Computed values

crystal, symmetry, system, method, average nearest-neighbor distance ⟨d_NN⟩ [angstrom], minimum distance from Re to its nearest neighbors [angstrom], distance from rhenium to the furthest atom in its first coordination sphere [angstrom]
Be4ReGa, F-43m, "+3% uniaxial strain along [111], other dimensions held", GGA-PBEsol, 2.275, 2.551, 2.701